M-phase (P21/c) HfO2 (100) film with 6 layers of metal ions and vacuum on both sides, 1 × 3 O removed and 1 × 2 N added per 27 Å² of each surface by r2SCAN+rVV10 (remark: not checked against measurements) => mean cation–N bond length for 4-coordinate N at the surface 2.10 angstrom, avg. Bader charge of surface N (CN = 4) -1.66 e, mean cation–O bond length for 2-coordinate O at the surface 2.01 angstrom, avg. Bader charge of surface O (CN = 2) -1.29 e, mean cation–O bond length for 4-coordinate O at the surface 2.22 angstrom, avg. Bader charge of surface O (CN = 4) -1.38 e
a free-standing (01-12) film of 8 cation layers cut from α (corundum, R-3c) Al2O3, indexed on a 4.8 × 4.8 × 13.0 Å cell, with 1 × (3 O replaced by 2 N) on each face per 24 Å² cell by r2SCAN+rVV10 (remark: not checked against measurements) => mean bond length of N bound to 4 cations inside the film 1.87 angstrom, mean net atomic charge (Bader) of N with 4 nearest-neighbour cations, film interior -2.37 e